Calculated properties

According to r²SCAN on HSE06 geometries, a N–Sr defect pair (N(O)–Sr(Hf)) in ordered Hf0.5Zr0.5O2 (Pc, monoclinic) (polar orthorhombic phase, Hf and Zr in alternate (001) planes, charge +2, spin 1/2, on the O site with 2 Hf and 1 Zr at a mean 2.11 Å, about C1 symmetry, nucleus: Hf with 7 O at 2.01 to 2.35 Å and 1 N at 2.65 Å, 2.65 Å from the atom with the most spin) has a net spin on the atom (in its Voronoi cell) of 0.001 electrons.
According to r²SCAN on HSE06 geometries, a Ca–Si defect pair (Ca(Hf)–Si(Hf)) in monoclinic hafnia (P21/c, monoclinic) (charge -1, spin 1/2, about C1 symmetry, nucleus: Hf with 7 O at 1.99 to 2.27 Å, 2.24 Å from the atom with the most spin) (remark: this charge is never the stable one) has a net spin on the atom (in its Voronoi cell) of -0.013 electrons.